Task: estimate the DFT (r2SCAN) result for Ti4Mo4C3N5 [P3m1, #156].
Answer: D(E) averaged from about 0.4 eV below to about 0.4 eV above EF 0.490 states/eV per atom

Q: What does DFT (r2SCAN) give for a neutral native Ga interstitial (Ga_i) in Ca2Ir4Ga3Sn [P-4m2, #115] (supercell of 30 atoms)?
A: The D(E) averaged from about 0.4 eV below to about 0.4 eV above EF is 0.374 states/eV per atom.

Q: What does WC give for Sr2TiSnO6 [Fm-3m, #225]?
A: The volume per atom is 12.7 Å³ per atom.

Task: estimate the DFT (r2SCAN) result for Ta3Mo [I4/mmm, #139].
Answer: volume per atom 17.3 Å³ per atom

Task: estimate the hybrid DFT (HSE06) result for a neutral Sb-on-Zr antisite (Sb_Zr) in ordered Hf0.5Zr0.5Sb0.5As0.5 [P-6m2, #187] (supercell of 32 atoms).
Answer: D(E) averaged from about 0.4 eV below to about 0.4 eV above EF 0.271 states/eV per atom

Task: estimate the DFT (r2SCAN) result for a substitutional Sn impurity at the Mo site (Sn_Mo) (site 1 of 2) in BaMo6Te6 [P-6, #174] (on 1 of 12 sublattice sites).
Answer: a-axis length 9.691 Å, cell parameter along the c axis 4.596 Å, average of the 10 shortest interatomic distances from the doping site 2.880 Å and volume change per atom 1.050 %

Q: What does EAM (force field) give for the (110) surface plane of FeNi2 [I4/mmm, #139] (3.5 Å thick film)?
A: The surface energy is 1.91 J m-2.

Q: What does DFT (r2SCAN) give for the (100) surface plane of U2Pd2Sn [P4/mbm, #127] (3.7 Å thick film) (remark: doubtful: it includes the strain energy of another functional's geometry)?
A: The surface energy is 1.49 J m-2.

Q: What does PET-OMAD-S (machine-learned potential) give for NbTi2SiC4 [P3m1, #156]?
A: The isotropic shear modulus μ (Hill approximation) is 67.16 GPa, the E_Hill is 178.8 GPa, the C11 is 278.3 GPa, the C12 is 127.7 GPa, the C13 is 122.3 GPa and the C33 is 287.3 GPa.

Q: What does hybrid DFT (HSE06) give for Ti substituting for Hf (next to 10 Hf and 2 In) in Hf5In [P-62m] (1 in 30)?
A: The D(E) averaged from about 0.4 eV below to about 0.4 eV above EF is 0.533 states/eV per atom.

Q: What does r²SCAN+D3(BJ) give for Sc3Te2Se2 [P-1, #2]?
A: The D(E) averaged from about 0.4 eV below to about 0.4 eV above EF is 0.363 states/eV per atom.

Task: estimate the PET-MAD-S 1.6 (machine-learned potential) result for Ba2CaF6 [Immm, #71].
Answer: isotropic shear modulus μ (Hill approximation) 25.68 GPa, E_Hill 68.30 GPa, VRH Poisson's ratio 0.330, longitudinal sound velocity vl (polycrystalline) 4.736 km s⁻¹, transverse sound velocity vt of the polycrystalline aggregate 2.386 km s⁻¹ and Debye temperature derived from elastic moduli 306.6 K

Q: What does HISS give for InSnSe3 [P-1, #2] (remark: doubtful: the average over energy may be far from the value at the Fermi level itself, and can even change the other way)?
A: The D(E) averaged from about 0.4 eV below to about 0.4 eV above EF is 0.161 states/eV per atom.

Task: estimate the hybrid DFT (HSE06) result for the (110) surface plane of La3AuS6 [P-1, #2] (14.2 Å thick film).
Answer: theoretical band-gap energy 1.57 eV

Q: What does hybrid DFT (HSE06) give for the (100) surface plane of V3PtN [C2/m, #12] (4.4 Å thick film) (remark: doubtful: it includes the strain energy of another functional's geometry)?
A: The surface energy is 2.67 J m-2.

Q: What does DFT (r2SCAN) give for MgZn2Se2Te [P21, #4]?
A: The a-axis length is 4.178 Å, the lattice constant b is 6.857 Å and the cell parameter along the c axis is 11.03 Å.

Task: estimate the HISS result for the (001) surface plane of YZr2Ga [Cmcm, #63] (8.3 Å thick film).
Answer: theoretical band-gap energy 0.00 eV

Task: estimate the DFT (r2SCAN) result for the (001) surface plane of Ta2RuSi2 [C2/m, #12] (7.9 Å thick film).
Answer: D(E) averaged from about 0.2 eV below to about 0.2 eV above EF 0.821 states/eV per atom

Task: estimate the optB88-vdW result for the (100) surface plane of TlAuI6 [C2/m, #12] (14.7 Å thick film).
Answer: conduction band minimum below the vacuum level 5.24 eV

Q: What does rVV10 give for a neutral Zr-on-Se antisite (Zr_Se) (next to 3 Li and 3 Mn) in LiZrMn2Se6 [P-3m1, #164] (30-atom cell, chemical potentials of the pure elements)?
A: The defect formation energy is 2.56 eV.

Task: estimate the hybrid DFT (HSE06) result for a neutral C vacancy (V_C) in NbMo3C2N2 [P-6m2, #187] (supercell of 32 atoms).
Answer: D(E) averaged from about 0.4 eV below to about 0.4 eV above EF 0.241 states/eV per atom

Task: estimate the hybrid DFT (HSE06) result for the (001) surface of InGa2AlS6 [C2/c] (12.4 Å film).
Answer: conduction band minimum below the vacuum level 4.48 eV

Task: estimate the DFT (PBEsol) result for the (10-10) surface plane of Ti2Ge [P-62m, #189] (11.9 Å thick film).
Answer: D(E) averaged from about 0.2 eV below to about 0.2 eV above EF 1.014 states/eV per atom

Q: What does DFT (r2SCAN) give for the (100) surface plane of RhAl8 [I4/mmm, #139] (12.6 Å thick film)?
A: The D(E) averaged from about 0.2 eV below to about 0.2 eV above EF is 0.426 states/eV per atom.